DFT results

trigonal Br<sub>6</sub>GeScTl (space group P312), (11-20) facet, 14.0 Å thick; HISS+SOC; electron affinity: 3.23 eV
cubic Cs<sub>2</sub>F<sub>6</sub>NaTi (space group Fm-3m), (110) facet, 6.2 Å thick; DFT (r2SCAN); electron affinity: 1.54 eV
rhombohedral BaC<sub>2</sub>F<sub>2</sub>O<sub>6</sub>Pb<sub>2</sub> (space group R-3m), 2D sheet, 2 ML; r2SCAN+rVV10; electron affinity: 1.02 eV
monoclinic Ge<sub>2</sub>O<sub>6</sub>SnZn (space group C2/c), (001) facet, 10.6 Å thick; rev-vdW-DF2; electron affinity: 3.64 eV
Hf2Pt2InSb (space group I-42d), (110) surface, 4.5 Å film; DFT-PBEsol; electron affinity: 4.14 eV
Ga3NPAs (space group Imm2), (010) surface, 7.4 Å film; MS2; electron affinity: 4.62 eV
orthorhombic F<sub>4</sub>NiSr (space group Cmc2<sub>1</sub>), (010) facet, 21.5 Å thick; DFT-PBEsol (remark: not the ground state); electron affinity: 4.76 eV
orthorhombic AlF<sub>5</sub>V (space group Immm), (001) facet, 7.6 Å thick; DFT (r2SCAN); electron affinity: 4.39 eV
PbFI (space group P4/nmm), sheet, 1 layer; rev-vdW-DF2; electron affinity: 4.42 eV
rhombohedral HfS<sub>6</sub>Zr<sub>2</sub> (space group R-3), 2D sheet, 2 ML; vdW-DF3-opt2; electron affinity: 5.47 eV
half-Heusler GePdZr, (110) facet, 10.8 Å thick; mTASK; electron affinity: 3.03 eV
orthorhombic CrISe (space group Pmmn), 2D sheet, 3 ML; DFT (r2SCAN); electron affinity: 5.42 eV
monoclinic GaO<sub>4</sub>Ta (space group C2/m), (100) facet, 12.0 Å thick; DFT-PBEsol; electron affinity: 3.05 eV
2H-AlCuO<sub>2</sub>, (10-10) facet, 7.4 Å thick; N12-SX; electron affinity: 2.35 eV
La<sub>2</sub>O<sub>7</sub>Ti<sub>2</sub>, (110) surface slab, thickness t ≈ 12 Å (ordered-cell indices), Se substitution at the outermost O sites; mBEEF; electron affinity: 3.60 eV
orthorhombic CdPb<sub>2</sub>SeTe<sub>2</sub> (space group Imm2), (010) facet, 12.4 Å thick; hybrid DFT (HSE06); electron affinity: 3.91 eV
hexagonal CCaFO<sub>3</sub>Rb (space group P-6m2), (11-20) facet, 10.2 Å thick; hybrid DFT (HSE06); electron affinity: 1.21 eV
rhombohedral RbS<sub>2</sub>Sc (space group R-3m), (11-20) facet, 9.5 Å thick; DFT (LDA); electron affinity: 2.98 eV
trigonal I<sub>6</sub>Li<sub>2</sub>Pd (space group P-31m), 2D sheet, 1-layer slab; rVV10; electron affinity: 5.54 eV
AlInSe<sub>3</sub>, neutral V<sub>Se</sub> (next to 1 Al) in a sheet, calculated in a cell of 45 atoms; HISS (remark: doubtful); electron affinity: 4.36 eV
NaAgF2 (space group R-3m), (010) surface, 9.8 Å film; DFT (r2SCAN); electron affinity: 3.34 eV
Pb4SnSe5 (space group C2/m), (100) surface, 6.2 Å film; HSE12; electron affinity: 3.81 eV
rhombohedral CuF<sub>6</sub>Pb (space group R-3), (11-20) facet, 10.8 Å thick; DFT-PBEsol; electron affinity: 8.07 eV
monoclinic HLuOSe (space group P2<sub>1</sub>/m), (100) facet, 5.1 Å thick; hybrid DFT (HSE06); electron affinity: 2.43 eV